Relaxed structures from a DFT study of Al on Zn's site near the interface of amorphous Al2O3 on amorphous InGaZn4O7

They can include metastable forms and reference structures, such as a clean host or a free molecule. Learned potentials proposed many of the starting structures, and made any amorphous part.

A periodic cell (Al53Ga11In11O155Zn43, net moment 1 μB), relaxed in HSE06:
273
Lattice="11 0 0 0 11 0 0 0 25.5228" pbc="T T T"
Al 3.612 1.365 0.019
Zn 0.486 1.304 0.141
Zn 3.603 4.432 0.058
O 5.627 3.985 0.191
O 8.567 7.743 0.159
Al 10.655 4.592 0.335
Zn 5.028 8.617 0.292
Zn 2.214 7.008 0.382
Zn 10.516 7.929 0.439
Ga 6.611 0.421 0.451
In 7.463 5.828 0.545
O 7.021 9.69 0.535
O 3.171 8.877 0.745
O 5.914 7.228 1.32
O 2.989 5.633 1.419
Al 8.51 2.043 1.464
O 4.053 1.846 1.664
O 10.207 1.503 1.773
O 7.019 1.194 2.073
O 7.961 3.591 2.09
O 10.858 4.472 2.114
O 0.876 7.615 2.089
In 7.711 8.367 2.098
In 5.765 3.173 2.291
O 8.267 6.348 2.446
Zn 4.464 6.513 2.39
Zn 1.354 5.696 2.568
Zn 2.403 8.94 2.609
Zn 10.748 10.843 2.799
O 9.539 9.274 2.917
O 1.691 10.731 2.869
Ga 3.07 0.979 3.016
Zn 0.305 2.783 3.146
O 4.878 4.844 3.297
In 8.932 4.754 3.601
Zn 10.619 7.758 3.622
O 3.796 7.921 3.614
O 6.967 9.539 3.613
O 2.175 2.474 3.711
O 4.41 0.031 3.818
Zn 6.342 0.601 3.875
O 5.746 2.497 4.303
O 1.934 5.501 4.447
Zn 5.306 8.906 4.448
Ga 8.645 9.962 4.57
O 10.278 0.129 4.739
O 10.203 3.335 4.695
In 3.363 3.903 4.664
Zn 5.787 5.684 4.816
O 9.949 6.294 4.886
O 0.952 8.407 4.932
Zn 2.625 7.331 5.094
O 7.609 4.99 5.279
O 7.707 0.372 5.358
Zn 0.925 10.326 5.412
O 6.36 7.346 5.546
Zn 4.273 0.47 5.705
In 0.353 4.828 5.731
O 8.953 8.596 5.757
Zn 9.436 1.556 5.896
Ga 8.143 6.834 5.871
O 4.675 4.596 6.063
O 2.431 0.244 6.212
In 6.487 3.203 6.172
O 5.101 9.74 6.187
O 1.85 3.613 6.649
In 10.733 7.934 6.663
O 3.274 7.744 6.86
Zn 6.648 10.805 6.915
O 5.387 1.454 6.998
Zn 1.557 1.696 7.039
O 8.201 2.416 7.154
Zn 5.364 8.13 7.231
O 0.573 6.162 7.414
O 0.737 9.534 7.449
Zn 2.821 9.603 7.448
O 10.73 1.485 7.569
O 8.768 6.903 7.702
Zn 4.708 5.105 7.95
O 6.278 4.036 8.183
Zn 2.357 6.789 8.236
O 6.77 9.63 8.444
Zn 9.711 2.865 8.524
Ga 1.99 3.861 8.518
O 5.619 6.747 8.533
Zn 4.257 1.208 8.564
Zn 0.044 10.872 8.659
Zn 7.014 2.364 8.805
Zn 7.323 5.625 8.828
O 2.582 2.148 8.901
O 3.857 10.327 8.933
Zn 10.267 5.715 8.96
O 3.146 5.136 9.117
In 8.349 8.512 9.127
O 8.805 4.471 9.342
O 0.423 4.022 9.427
O 9.517 10.135 9.699
O 2.349 7.771 9.84
O 5.697 1.416 9.934
O 8.586 2.05 10.083
Zn 5.712 10.246 10.085
O 10.461 7.137 10.261
O 1.182 10.985 10.26
O 7.553 7.098 10.407
Zn 5.545 7.282 10.392
In 2.859 9.63 10.692
Ga 8.574 0.379 10.823
In 2.158 1.712 10.977
Ga 8.441 3.687 11.105
Ga 1.1 7.277 11.058
Zn 3.486 5.116 11.224
O 4.768 8.847 11.235
Ga 5.419 2.479 11.395
O 6.623 3.898 11.362
Zn 0.423 4.411 11.389
Zn 10.797 9.984 11.397
O 7.18 10.402 11.372
O 3.721 3.195 11.525
Zn 8.996 6.966 11.723
O 3.482 0.329 11.827
O 9.612 4.945 11.845
O 4.957 6.153 11.946
O 1.207 8.823 12.044
O 1.721 5.789 12.052
O 9.794 0.426 12.181
O 0.736 2.665 12.162
O 9.415 8.655 12.656
Zn 6.482 5.307 12.775
O 8.472 2.647 12.899
Zn 4.737 7.861 12.972
Zn 7.761 9.598 13.024
O 5.635 1.642 13.139
Ga 10.195 1.978 13.12
Al 4.115 0.556 13.425
O 8.005 6.248 13.618
Zn 0.034 8.595 13.691
Zn 9.674 5.3 13.794
O 3.018 7.555 13.89
Al 2.017 6.094 14.029
Ga 7.119 2.433 14.115
Zn 1.564 2.714 14.15
Zn 4.307 3.277 14.059
O 6.345 8.342 14.1
O 2.729 4.455 14.239
O 0.237 6.688 14.245
O 3.187 1.685 14.293
O 6.186 4.079 14.338
O 4.227 10.007 14.341
O 0.191 1.27 14.436
O 10.553 3.761 14.398
O 7.224 10.649 14.614
O 1.241 9.648 14.849
Al 7.567 7.329 14.969
Al 2.859 8.942 14.951
Al 5.795 9.776 15.238
Al 0.368 0.02 15.567
O 7.793 1.902 15.776
O 9.021 7.853 15.856
Al 8.125 0.197 15.989
O 4.349 5.71 16.012
O 1.839 6.037 16.005
O 9.715 10.444 15.975
Al 10.761 3.8 16.112
Al 2.971 4.453 16.144
Al 5.892 4.789 16.051
Al 0.203 6.725 16.065
O 4.588 3.265 16.161
O 6.818 6.386 16.231
O 1.493 3.285 16.265
O 5.331 0.188 16.543
O 10.104 5.445 16.591
O 3.173 8.434 16.599
O 6.332 8.91 16.692
O 7.389 4.173 16.977
Al 9.724 8.982 16.973
O 0.908 0.56 17.069
Al 4.837 1.802 17.108
O 0.322 8.206 17.075
O 9.848 2.899 17.246
Al 3.488 6.515 17.392
Al 1.611 2.025 17.526
Al 7.959 2.559 17.522
Al 8.536 5.393 17.528
O 7.725 0.014 17.732
Al 6.407 7.471 17.785
Al 1.911 8.668 17.834
O 3.278 1.556 17.936
O 3.067 4.747 17.93
Al 6.066 10.254 17.951
O 6.16 2.355 18.214
O 5.002 6.593 18.432
O 7.763 6.612 18.566
O 2.402 7.21 18.628
O 9.48 9.452 18.674
O 2.198 10.051 18.845
O 1.087 2.96 18.925
O 8.785 1.914 19.081
Al 10.19 3.094 19.097
O 9.158 4.594 19.088
O 5.986 8.846 19.073
Al 8.932 0.155 19.237
Al 3.303 0.362 19.239
O 5.062 0.142 19.291
Al 2.498 4.201 19.471
Al 5.721 3.123 19.719
O 3.925 3.128 20.097
O 6.434 4.715 20.056
O 1.135 5.298 20.082
Al 8.174 5.643 20.139
Al 5.177 5.959 20.067
Al 9.997 8.529 20.069
O 0.722 8.426 20.163
O 10.665 0.268 20.269
Al 2.023 6.97 20.335
Al 1.172 10.161 20.427
O 9.313 7.024 20.457
O 3.565 5.599 20.64
Al 5.034 8.673 20.554
O 7.751 10.848 20.57
O 2.439 0.441 20.79
Al 6.086 0.369 20.787
O 10.526 3.036 20.942
O 3.311 8.357 20.975
O 5.873 2.073 21.137
O 5.844 7.188 21.173
Al 0.58 4.353 21.429
O 9.511 9.211 21.649
O 5.311 10.03 21.634
Al 10.744 1.438 21.672
Al 4.216 2.648 21.838
O 8.388 5.547 22.008
O 2.202 3.759 22.054
O 1.83 6.652 22.137
Al 9.026 7.3 22.181
Al 8.393 10.506 22.236
O 0.936 10.101 22.362
Al 3.278 5.351 22.506
Al 2.337 0.339 22.586
O 9.245 1.14 22.553
Al 2.967 8.08 22.741
O 3.942 1.17 22.78
O 4.706 4.084 22.814
O 1.061 1.642 22.942
O 10.796 4.807 22.967
Al 5.96 7.249 23.041
O 7.632 7.943 22.994
O 6.853 0.337 23.069
O 4.202 6.842 23.153
Al 8.966 4.585 23.325
O 10.434 7.5 23.259
O 7.561 3.373 23.396
Al 10.607 9.316 23.357
Al 5.064 10.584 23.354
O 3.251 9.857 23.462
Al 7.921 1.667 23.579
Al 0.819 6.368 23.657
Al 1.652 3.292 23.795
O 8.963 9.956 23.897
Al 6.048 4.222 23.961
O 5.741 8.887 24.04
O 2.273 5.109 24.086
O 6.526 5.888 24.119
O 1.92 7.885 24.211
Al 7.711 8.877 24.54
O 3.047 2.788 24.78
Al 2.102 9.596 24.98
O 5.032 0.415 25.056
O 0.387 3.16 25.118
O 9.048 4.743 25.104
O 0.283 9.568 25.071
O 8.04 1.52 25.337
O 2.156 0.363 25.43
O 0.324 6.159 25.419

A periodic cell (Al105Ga22In22O310Zn87, charge +1), relaxed in HSE06:
546
Lattice="11 11 0 -11 11 0 0 0 25.5228" pbc="T T T"
O -8.806 11.325 0.001
Al -7.367 12.348 0.048
Al 3.604 12.353 0.024
Zn 3.576 15.392 0.039
Zn 3.606 4.414 0.057
Zn 0.505 12.312 0.122
Zn 0.544 1.317 0.159
O -2.426 7.725 0.166
O 5.521 14.883 0.162
O -5.371 14.962 0.21
O -2.433 18.781 0.168
Al -0.298 4.578 0.324
Zn 2.255 6.98 0.349
Zn -5.914 8.556 0.331
Zn 5.046 8.699 0.328
Al -0.35 15.597 0.345
Zn -0.472 7.903 0.431
Ga -4.362 11.417 0.449
Zn 2.237 17.966 0.356
Zn -0.476 18.932 0.418
O -3.975 9.679 0.541
Ga 6.636 11.5 0.496
In -3.524 16.883 0.531
O 7.008 9.737 0.565
In -3.416 5.798 0.658
O -7.784 8.837 0.762
O 3.166 8.857 0.758
O 5.919 7.255 1.329
O 2.995 5.617 1.428
O -4.981 7.176 1.416
Zn 8.617 13.288 1.411
O 3.004 16.617 1.421
Al -2.47 13.042 1.484
O -6.942 12.841 1.696
O 3.963 12.861 1.68
O -0.568 1.527 1.81
O -0.769 12.531 1.806
O -3.229 3.975 2.057
O -0.131 4.465 2.109
O 0.855 7.604 2.093
In -3.246 8.426 2.105
In 7.711 8.394 2.095
O -3.974 12.194 2.079
O 6.87 12.357 2.105
O -3.016 14.58 2.131
O -0.127 15.482 2.125
O 0.891 18.611 2.106
In -5.209 14.175 2.285
In 5.715 14.186 2.261
Zn 4.468 6.526 2.374
O -2.724 17.364 2.446
Zn 4.471 17.507 2.388
Zn 1.346 5.71 2.555
O -2.328 6.578 2.564
Zn -8.579 8.91 2.601
Zn 2.354 8.91 2.606
Zn 1.378 16.698 2.571
Zn -0.247 10.872 2.818
Zn 10.706 10.858 2.757
O -1.467 9.361 2.929
O 1.679 10.709 2.933
O -1.456 20.275 2.92
O -9.304 10.687 3.039
Ga -7.915 11.969 3.043
Ga 3.053 11.959 3.028
Zn 0.333 2.777 3.133
Zn 0.314 13.797 3.16
O -6.103 15.854 3.288
O 4.868 15.858 3.311
Zn -0.525 7.685 3.544
In -2.06 4.805 3.639
O -7.187 7.908 3.626
O 3.783 7.911 3.613
O -4.04 9.558 3.626
O 6.963 9.553 3.614
In -2.05 15.776 3.605
Zn -0.373 18.766 3.623
O 2.205 2.467 3.749
O 4.395 11.005 3.828
Zn 6.302 11.634 3.849
O 2.162 13.45 3.76
O -6.585 11.033 3.856
Zn -4.665 11.603 3.887
O -5.26 13.511 4.301
O 1.938 5.475 4.437
Zn 5.284 8.928 4.43
O 5.533 13.527 4.361
O 1.976 16.471 4.443
Zn -5.672 8.886 4.465
In 3.397 3.909 4.625
Ga -2.352 9.981 4.583
Ga 8.633 9.979 4.564
In 3.429 14.843 4.641
O -0.784 3.364 4.676
O 10.265 11.128 4.74
O -0.774 14.377 4.705
Zn -5.245 5.687 4.843
O -0.719 11.152 4.775
Zn -5.203 16.689 4.814
O 0.897 8.368 4.868
O -1.026 17.299 4.884
O 0.97 19.4 4.943
O -1.037 6.265 5.029
Zn 2.591 7.335 5.073
Zn -9.959 10.358 5.14
Zn 2.645 18.307 5.101
O -3.419 4.993 5.282
O 7.672 11.394 5.338
O -3.38 16.003 5.282
Zn 0.933 10.282 5.368
O -3.299 11.381 5.378
O 6.359 7.349 5.545
O -4.658 7.339 5.571
In 0.379 4.806 5.74
O -2.066 8.584 5.736
Zn 4.259 11.459 5.715
In 0.39 15.843 5.716
O -2.047 19.598 5.734
Zn -6.75 11.422 5.75
Ga -2.882 6.834 5.907
Zn -1.568 12.527 5.946
Zn 9.416 12.52 5.918
Ga -2.861 17.847 5.878
O -6.333 15.593 6.051
O 4.635 15.619 6.09
O -5.882 9.723 6.196
O 5.091 9.728 6.186
O -8.605 11.207 6.218
O 2.414 11.221 6.212
In -4.515 14.196 6.173
In 6.44 14.198 6.187
In -0.278 7.887 6.613
O 1.821 3.578 6.66
O 1.812 14.591 6.662
In -0.263 18.965 6.652
O 3.246 7.728 6.842
Zn -4.355 10.795 6.929
Zn 6.632 10.797 6.909
O 3.259 18.73 6.872
O -5.627 12.448 6.998
O 5.37 12.439 7.016
Zn 1.535 12.669 7.037
Zn 1.529 1.653 7.059
O 8.182 13.426 7.138
Zn 5.348 8.123 7.224
O -2.798 13.431 7.159
Zn -5.671 8.136 7.266
O 0.573 6.134 7.426
O 0.715 9.488 7.424
O 0.553 17.159 7.393
Zn -8.266 9.574 7.488
Zn 2.794 9.582 7.453
O -0.302 1.468 7.583
O -0.283 12.462 7.596
O 0.735 20.451 7.581
O -2.241 6.916 7.722
O -2.23 17.92 7.7
Zn 4.697 5.097 7.946
Zn 4.69 16.108 7.977
Zn 2.344 6.777 8.234
O -4.732 15.034 8.17
O 6.26 15.032 8.188
Zn 2.326 17.782 8.246
O 6.769 9.627 8.439
Zn -1.305 2.85 8.542
Ga 1.979 3.836 8.524
O -5.388 6.742 8.549
O 5.607 6.74 8.524
O -4.234 9.627 8.46
Ga 1.975 14.836 8.522
Zn -6.748 12.184 8.575
Zn 4.241 12.184 8.582
Zn -1.281 13.853 8.556
Zn 0.047 10.826 8.652
Zn 0.03 21.855 8.676
Zn -3.989 13.373 8.815
Zn 7 13.361 8.81
Zn -3.688 16.622 8.833
Zn -3.69 5.618 8.853
O -7.161 10.304 8.925
O 3.844 10.3 8.927
O -8.434 13.119 8.888
O 2.562 13.122 8.894
Zn -0.741 5.708 8.973
Zn -0.749 16.716 8.957
O 3.134 5.118 9.099
In 8.342 8.513 9.145
O 3.116 16.122 9.113
In -2.661 8.507 9.156
O -2.205 4.461 9.341
O -2.21 15.467 9.341
O 0.409 4.003 9.424
O 0.399 15.013 9.414
O -1.486 10.124 9.7
O 9.5 10.133 9.712
O 2.341 7.754 9.837
O -5.304 12.405 9.931
O 5.689 12.403 9.936
O 2.366 18.738 9.864
Zn -5.292 10.239 10.104
Zn 5.708 10.234 10.088
O -2.424 13.043 10.086
O 8.566 13.042 10.084
O -0.547 7.129 10.268
O -9.825 10.979 10.273
O 1.182 10.961 10.252
O -0.543 18.126 10.263
O -3.455 7.082 10.42
Zn -5.466 7.273 10.41
Zn 5.536 7.267 10.391
O -3.453 18.085 10.402
In -8.149 9.615 10.698
In 2.857 9.61 10.697
Ga -2.424 11.372 10.829
Ga 8.561 11.375 10.839
In -8.846 12.696 10.986
In 2.15 12.689 10.982
Ga -2.57 3.676 11.116
Ga 1.094 7.265 11.061
Ga -2.569 14.678 11.115
Ga 1.093 18.266 11.068
Zn 3.48 5.101 11.238
O -6.234 8.842 11.245
O 4.767 8.832 11.233
Zn 3.472 16.103 11.243
Zn 0.416 4.398 11.393
Zn -0.204 9.973 11.409
O -3.811 10.384 11.373
O 7.173 10.384 11.375
Ga -5.59 13.466 11.398
Ga 5.407 13.472 11.397
O -4.389 14.888 11.357
O 6.61 14.893 11.357
Zn 0.412 15.399 11.388
Zn -0.213 20.98 11.414
O -7.291 14.179 11.486
O 3.705 14.179 11.488
Zn -2.011 6.955 11.74
Zn -2.012 17.955 11.73
O -1.393 4.933 11.845
O -7.507 11.318 11.82
O 3.484 11.312 11.824
O -1.396 15.934 11.845
O 4.955 6.141 11.944
O 1.717 5.774 12.045
O -6.052 6.141 11.953
O 1.209 8.81 12.046
O 1.201 19.815 12.046
O 1.708 16.771 12.052
O 0.734 2.657 12.163
O -1.199 11.426 12.177
O 9.786 11.428 12.187
O 0.732 13.655 12.154
O -1.582 8.652 12.654
O -1.589 19.65 12.651
Zn -4.527 5.295 12.786
Zn -4.525 16.293 12.784
O -2.536 2.64 12.895
O -2.533 13.635 12.897
Zn -6.266 7.851 12.986
Zn 4.741 7.851 12.98
Zn -3.241 9.586 13.035
Zn 7.753 9.585 13.033
Ga -0.808 1.979 13.133
O -5.366 12.632 13.137
O 5.631 12.636 13.136
Ga -0.805 12.975 13.129
Al -6.881 11.537 13.423
Al 4.118 11.539 13.423
O -2.996 6.239 13.618
O -2.998 17.238 13.614
Zn 0.034 8.582 13.699
Zn 0.026 19.582 13.698
Zn -1.329 5.286 13.801
Zn -1.329 16.285 13.799
O 3.018 7.542 13.887
O 3.01 18.538 13.889
Al 2.019 6.08 14.037
Al 2.009 17.076 14.04
O -4.653 8.331 14.105
O 6.347 8.33 14.108
Ga -3.88 13.419 14.121
Ga 7.117 13.422 14.12
Zn -6.684 14.255 14.093
Zn 4.312 14.256 14.096
Zn 1.569 2.698 14.154
O 2.735 4.44 14.235
O 0.235 6.672 14.241
Zn 1.567 13.699 14.157
O 2.731 15.437 14.239
O 0.226 17.673 14.236
O -6.773 9.989 14.343
O 4.232 9.993 14.344
O -7.81 12.668 14.286
O 3.188 12.668 14.288
O -4.81 15.066 14.345
O 6.186 15.067 14.347
O 0.199 1.253 14.43
O -0.458 3.739 14.398
O 0.198 12.252 14.431
O -0.454 14.739 14.399
O -3.779 10.638 14.619
O 7.218 10.644 14.616
O 1.244 9.633 14.85
O 1.24 20.632 14.85
Al -3.433 7.316 14.977
Al -8.143 8.924 14.954
Al 2.862 8.928 14.953
Al -3.427 18.317 14.975
Al -5.206 9.764 15.249
Al 5.796 9.767 15.254
Al -10.631 11.007 15.567
Al 0.372 11.007 15.57
O -3.204 12.889 15.778
O 7.8 12.892 15.774
O -1.958 18.832 15.847
O -1.972 7.839 15.855
O 4.352 5.696 16.014
O 1.837 6.02 15.997
O -1.282 10.431 15.977
O 9.716 10.428 15.97
Al -2.872 11.183 15.995
Al 8.128 11.185 15.99
O 4.344 16.694 16.021
O 1.82 17.013 15.995
Al -0.238 3.783 16.114
Al 2.969 4.445 16.148
Al 0.202 6.714 16.065
Al -0.239 14.784 16.116
Al -5.103 15.779 16.061
Al 5.894 15.778 16.064
Al 0.185 17.714 16.059
O -4.19 6.376 16.233
O -6.407 14.249 16.169
O 4.59 14.25 16.172
Al 2.96 15.446 16.153
O -4.176 17.375 16.237
O 1.496 3.271 16.261
O 1.494 14.266 16.269
O -0.891 5.429 16.591
O -7.823 8.414 16.6
O 3.181 8.418 16.599
O -5.667 11.17 16.551
O 5.331 11.17 16.559
O -0.903 16.425 16.589
O -4.662 8.895 16.701
O 6.362 8.904 16.7
O -3.603 4.161 16.983
Al -1.271 8.969 16.977
O -3.611 15.159 16.988
Al -1.271 19.968 16.973
O 0.329 8.194 17.076
O 0.914 11.546 17.07
O -10.092 11.55 17.067
Al -6.157 12.785 17.117
Al 4.84 12.787 17.121
O 0.326 19.189 17.077
O -1.149 2.886 17.251
O -1.152 13.883 17.25
Al 3.502 6.502 17.402
Al 3.505 17.5 17.411
Al 1.616 2.012 17.527
Al -2.448 5.369 17.542
Al 1.617 13.009 17.537
Al -3.038 13.543 17.529
Al 7.964 13.542 17.529
Al -2.462 16.377 17.538
O -3.271 11.003 17.737
O 7.735 11.014 17.733
Al -4.582 7.454 17.794
Al 6.416 7.463 17.794
Al 1.92 8.657 17.837
Al 1.914 19.648 17.835
O 3.07 4.737 17.932
O -7.718 12.541 17.938
O 3.063 15.737 17.938
Al -4.927 10.235 17.96
Al 6.078 10.25 17.973
O 3.284 12.543 17.951
O -4.835 13.338 18.221
O 6.167 13.344 18.215
O -5.984 6.573 18.445
O 5.016 6.57 18.436
O -3.222 6.596 18.567
O 2.412 7.198 18.63
O -3.227 17.603 18.573
O 2.416 18.199 18.636
O -1.518 9.438 18.678
O -1.515 20.436 18.674
O -8.802 10.035 18.84
O 1.096 2.948 18.925
O 2.213 10.038 18.85
O 1.088 13.949 18.933
Al -0.8 3.079 19.105
O -1.829 4.58 19.101
O -5 8.828 19.088
O 5.978 8.83 19.074
O -2.213 12.901 19.088
O 8.794 12.902 19.09
Al -0.808 14.08 19.102
O -1.836 15.582 19.097
Al -2.063 11.142 19.244
Al 8.939 11.143 19.237
Al -7.693 11.34 19.234
O -5.935 11.121 19.295
O 5.081 11.137 19.32
Al 3.321 11.347 19.255
Al 2.506 4.186 19.475
Al 2.502 15.19 19.485
Al -5.267 14.112 19.726
Al 5.731 14.108 19.724
O -4.556 4.7 20.06
O 1.148 5.286 20.084
Al -2.82 5.628 20.147
Al -5.817 5.94 20.082
Al 5.19 5.948 20.076
Al -1 8.515 20.073
O -7.062 14.117 20.104
O 3.935 14.12 20.11
O -4.554 15.702 20.067
O 1.136 16.294 20.084
Al -2.819 16.632 20.149
Al -0.996 19.511 20.068
O 0.725 8.414 20.163
O 0.729 19.41 20.163
Al 2.028 6.959 20.337
O -0.333 11.254 20.271
O 10.675 11.253 20.272
Al 2.029 17.959 20.342
Al -9.823 10.145 20.425
Al 1.178 10.148 20.427
O -1.678 7.008 20.463
O -1.678 18.008 20.471
O 3.579 5.587 20.647
Al -5.945 8.652 20.575
Al 5.031 8.661 20.558
O -3.245 10.838 20.58
O 7.757 10.816 20.558
O 3.566 16.588 20.648
O -8.551 11.422 20.786
Al -4.913 11.354 20.785
O 2.438 11.431 20.796
Al 6.104 11.353 20.847
O -0.455 3.025 20.947
O -0.477 14.027 20.948
O -7.672 8.347 20.988
O 3.307 8.342 20.975
O -5.113 13.058 21.143
O 5.891 13.072 21.147
O -5.148 7.161 21.196
O 5.852 7.181 21.182
Al 0.588 4.349 21.434
Al 0.571 15.351 21.426
O 5.288 10.004 21.648
Al -0.246 1.427 21.675
O -1.49 9.197 21.654
O -5.667 10.014 21.653
Al -0.256 12.425 21.672
O -1.478 20.194 21.651
Al -6.766 13.634 21.843
Al 4.245 13.639 21.848
O -2.616 5.541 22.018
O -2.617 16.544 22.025
O 2.21 3.749 22.059
O 1.838 6.635 22.14
O 2.184 14.761 22.057
O 1.836 17.647 22.146
Al -1.97 7.287 22.185
Al -2.605 10.493 22.246
Al 8.411 10.5 22.222
Al -1.974 18.302 22.194
O -10.047 10.079 22.361
O 0.94 10.087 22.365
Al 3.292 5.345 22.509
O 9.241 12.138 22.528
Al 3.277 16.335 22.513
Al -8.646 11.318 22.575
Al 2.342 11.33 22.587
O -1.749 12.124 22.56
Al -8.019 8.066 22.75
Al 2.97 8.077 22.741
O -7.045 12.153 22.781
O 3.948 12.161 22.783
O -6.282 15.069 22.827
O 4.707 15.082 22.826
O 1.08 1.615 22.949
O 1.053 12.626 22.949
O -0.202 4.811 22.966
O -3.366 7.917 23.003
O 7.637 7.94 23.019
O 6.84 11.329 22.991
O -0.206 15.802 22.974
Al -5.027 7.205 23.076
Al 5.965 7.253 23.054
O -4.136 11.324 23.103
O -6.791 6.819 23.173
O 4.209 6.844 23.159
Al -2.036 4.577 23.334
O -0.564 7.49 23.266
Al -2.032 15.583 23.337
O -0.564 18.496 23.276
Al -0.389 9.304 23.36
Al -5.921 10.572 23.371
Al 5.063 10.581 23.37
O -3.428 14.363 23.42
O 7.556 14.382 23.395
Al -0.382 20.315 23.36
O -7.736 9.85 23.483
O 3.249 9.853 23.477
Al 7.898 12.664 23.545
Al 0.822 6.357 23.649
Al -3.063 12.656 23.593
Al 0.818 17.361 23.658
Al 1.681 3.269 23.788
Al 1.621 14.284 23.783
O -2.036 9.936 23.905
O 8.972 9.96 23.889
Al -4.944 15.21 23.978
Al 6.043 15.215 23.998
O 2.301 5.095 24.093
O -5.25 8.856 24.069
O 5.754 8.896 24.061
O 2.262 16.1 24.096
O -4.485 16.882 24.139
O -4.461 5.875 24.213
O 1.923 7.878 24.207
O 1.935 18.876 24.221
Al -3.285 8.849 24.54
Al 7.699 8.919 24.549
O 2.986 13.75 24.774
O -7.936 13.758 24.792
Al -8.869 9.578 24.998
Al 2.099 9.582 24.988
O 0.426 3.159 25.102
O -1.911 4.723 25.116
O 0.282 9.551 25.077
O -5.947 11.414 25.073
O 5.035 11.409 25.079
O 0.349 14.159 25.114
O -1.957 15.765 25.119
O 0.307 20.561 25.077
O 8.006 12.479 25.267
O 0.355 6.149 25.417
O -2.925 12.513 25.355
O 0.328 17.16 25.43
O 2.149 11.336 25.47
